Within PBEsol on HSE06 geometries, the zinc-carbon pair (Zn(Al)–C(Al)) in sapphire (Al2O3) (charge -1, spin 1/2, about C1 symmetry, nucleus: O with 1 C at 1.40 Å and 3 Al at 1.97 to 2.12 Å, 1.4 Å from the atom with the most spin) is found to have an isotropic ¹⁷O hyperfine coupling a of -12.9 MHz, an axial ¹⁷O hyperfine coupling b (A∥ = a + 2b) of -12.1 MHz, a quadrupole coupling eQVzz/h of ¹⁷O of -8.14 MHz and a net spin on the atom (in its Voronoi cell) of 0.067 electrons.
Within HSE06 + one-dimensional multiphonon theory, the vacancy-nitrogen pair (Va(Ga)–N(O)) in monoclinic Ga2O3 (on the Ga site with 4 O neighbours at a mean 1.84 Å and the O site with 3 Ga neighbours at a mean 1.87 Å, net spin 0 μB at charge +2 and 1 μB at charge +1) (remark: one charge is never the lowest (negative U); the same atoms are lower as another defect; it has rearranged away from the named sites; such values missed their lab check badly, and real capture can be far faster) is found to have a direct multiphonon capture cross-section at 300 K (electron capture at charge +2) of 2.1e-14 cm², a direct multiphonon capture cross-section at 150 K (electron capture at charge +2) of 4.8e-14 cm², a direct multiphonon capture cross-section at 450 K (electron capture at charge +2) of 1.2e-14 cm², a direct multiphonon capture coefficient at 300 K (electron capture at charge +2) of 4.8e-07 cm³/s and an activation energy of the capture cross-section near 300 K (electron capture at charge +2) of -0.03 eV.